At the HSE level, a (010) slab of monoclinic AgBi2S3F [P2_1/m, monoclinic] (d_slab = 7.9 Å) shows an ionization potential of 5.78 eV.